Computed values

According to r2SCAN, a neutral vacancy on the indium sublattice (site 2 of 2) in ScInO₃ [R3, no. 146] (40-atom cell, from the pure elements) has an E_form of 8.09 eV.

According to HSE06, the (110) surface of Ba5Zn4Ga [P4/mmm] (11.3 Å film) (remark: doubtful: it includes the strain energy of another functional's geometry) has a γ_surf of 0.42 J/m2.